gaseous S2F10, name: disulfur decafluoride | binary-encounter-Bethe (BEB) theory on Hartree-Fock orbitals with an ωB97M-V threshold (remark: not checked against measurements; its ionization threshold is unsure) | total electron-impact ionization cross section at 200 eV 12.5 Å² | total electron-impact ionization cross section at 500 eV 8.62 Å² | total electron-impact ionization cross section at 1000 eV 5.58 Å²
gaseous [ZnF2]2, name: zinc difluoride dimer | binary-encounter-Bethe (BEB) theory on Hartree-Fock orbitals with an ωB97M-V threshold (remark: not checked against measurements; its ionization threshold is unsure) | total electron-impact ionization cross section at 200 eV 8.65 Å² | total electron-impact ionization cross section at 500 eV 6.24 Å² | total electron-impact ionization cross section at 1000 eV 4.18 Å²
gaseous TeO3, name: tellurium trioxide | binary-encounter-Bethe (BEB) theory on Hartree-Fock orbitals with an ωB97M-V threshold (remark: not checked against measurements) | total electron-impact ionization cross section at 200 eV 6.29 Å² | total electron-impact ionization cross section at 500 eV 3.91 Å² | total electron-impact ionization cross section at 1000 eV 2.42 Å²
gaseous MoO2FCl, name: chlorofluorodioxomolybdenum | binary-encounter-Bethe (BEB) theory on Hartree-Fock orbitals with an ωB97M-V threshold (remark: not checked against measurements; Hartree-Fock's electronic state may differ from DFT's) | total electron-impact ionization cross section at 200 eV 8.11 Å² | total electron-impact ionization cross section at 500 eV 5.12 Å² | total electron-impact ionization cross section at 1000 eV 3.20 Å²